{"compound": "GdUTe4", "space_group": "No. 44", "method": "r²SCAN", "net spin moment [μB per atom]": 0.00}